Calculated properties

SnCuCl₃ (R3c), (112̄0) surface plane by DFT (r2SCAN) -> ionization energy 5.15 eV
Na₂Rb₃SiP₃ (Cmce), (001) surface plane by DFT (r2SCAN) -> ionization energy 1.65 eV
PtNiNd₂O₆ (P2₁/c), (011) surface plane by DFT (r2SCAN) (remark: 4f levels left out) -> ionization energy 4.42 eV
ordered Mg₀.₅Zn₀.₅Te (I4̄2d), (110) surface plane by DFT (r2SCAN) -> ionization energy 5.77 eV
RbAu (rubidium auride) (Cmcm), (010) surface plane by DFT (r2SCAN) -> ionization energy 2.26 eV
TiSe₂S (P2₁/m), (001) surface plane by r2SCAN+rVV10 -> ionization energy 5.38 eV
K₂Si₂B₆O (R3̄m), (0001) surface plane by DFT (r2SCAN) -> ionization energy 2.92 eV
GaInS₃ (Cmc2₁), (010) surface plane by r2SCAN+rVV10 -> ionization energy 7.06 eV
Li₃BP₂O₈ (C2/c), (100) surface plane by DFT (r2SCAN) -> ionization energy 7.49 eV
Zn₃TeSe₂ (I4̄m2), (116) surface plane by r2SCAN+rVV10 -> ionization energy 5.71 eV
NiO (nickelous oxide) (P6₃/mmc), (101̄0) surface plane by r2SCAN+U -> ionization energy 5.28 eV; vs experimental value: NiO (phase not stated): ionisation energy 5.4 eV (approximate, p-type)
GaAlTeSe2 (Cc), (010) surface by r2SCAN+rVV10 -> ionization energy 5.15 eV